First-principles data

| Crystal | Space group | System | Theory | Remark | Result |
|---|---|---|---|---|---|
| hexagonal Os (osmium) | P6₃/mmc | - | PBEsol on rescaled r²SCAN geometries | - | bulk density of states at the Fermi energy 0.590 states/(eV atom) |
| O₂* on Ir(111) | - | - | detailed balance with unit sticking on rev-vdW-DF2 | this method missed its lab check on binding energies | log10(kd/s⁻¹) for desorption at 200 °C 0.3; log10(kd/s⁻¹) for desorption at 300 °C 3.1; log10(kd/s⁻¹) for desorption at 400 °C 5.1 |
| the Σ59 (553)[1-10] symmetric tilt grain boundary in diamond-cubic Si | - | - | DFT (r2SCAN) | not checked against measurements; may depend on the cell's size | work of separation (W_sep) 2.89 J/m² |
| cubic La₃Ga | Pm3̄m | structure optimized with r2SCAN | r²SCAN+SOC + Boltzmann transport with a constant relaxation time | the same calculation in r2SCAN missed its lab check on Hall coefficients for a constant mean free path; the lattice has imaginary phonons at 295 K in one or more functionals | 295 K ordinary Hall coeff. (low field, − for electrons, + for holes) -0.971 ×10⁻¹⁰ m³/C |